formula	symmetry	method	specific surface energy [J/m²]
Zn₃Al₂SeS₅(112̄3) surface	R3	r²SCAN+rVV10	0.7